Calculated properties

[PET-OMat-S (machine-learned potential)] Ca2PtZn2 in Immm (remark: without LO-TO splitting): highest optical phonon frequency at Γ = 218 cm-1
[PET-MAD-S 1.6 (machine-learned potential)] InBAsSb in P4/mmm (remark: without LO-TO splitting): highest optical phonon frequency at Γ = 208 cm-1
[HISS] SrAg2Te2 in I4/mmm (remark: without LO-TO splitting): highest optical phonon frequency at Γ = 132 cm-1
[MACE-MPA-0 (machine-learned potential)] Sc5Ir4Pd intermetallic in P4/mmm, #123 (remark: without LO-TO splitting): highest optical phonon frequency at Γ = 301 cm-1
[PET-OMat-S (machine-learned potential)] ZrRhAs (zirconium rhodium arsenide) in P4/nmm, #129 (remark: without LO-TO splitting): highest optical phonon frequency at Γ = 247 cm-1
[MACE-MPA-0 (machine-learned potential)] Ge6Se5Te in C2/m, #12 (remark: without LO-TO splitting): highest optical phonon frequency at Γ = 183 cm-1
[SevenNet-l3i5+D3(BJ) (machine-learned potential)] Cu2ZnGeS2Te2 in C2 (remark: without LO-TO splitting): highest optical phonon frequency at Γ = 309 cm-1
[PET-OMat-S (machine-learned potential)] ClH3Pb2 in P-3m1, #164 (remark: without LO-TO splitting): highest optical phonon frequency at Γ = 779 cm-1
[SevenNet-0 (machine-learned potential)] Sc6In2BN in P4/mmm (remark: without LO-TO splitting): highest optical phonon frequency at Γ = 566 cm-1
[PET-OMat-S (machine-learned potential)] Ni5AlAs in P4/mmm (remark: without LO-TO splitting): highest optical phonon frequency at Γ = 321 cm-1
[HSE06 hybrid DFT] TiPt2Al intermetallic in Fm-3m, #225 (remark: without LO-TO splitting): highest optical phonon frequency at Γ = 275 cm-1
[DFT (PBEsol)] C5Si2TaTi2 in P3m1, #156 (remark: without LO-TO splitting): highest optical phonon frequency at Γ = 773 cm-1